DFT results

Within r²SCAN+rVV10//rev-vdW-DF2, the reaction AlCpCl2* → AlCpCl* + Cl* on Al-terminated Al3Ti(110) (remark: this method puts whole depositions too far uphill) is found to have a reaction energy at infinite separation of the adsorbed species of 0.20 eV.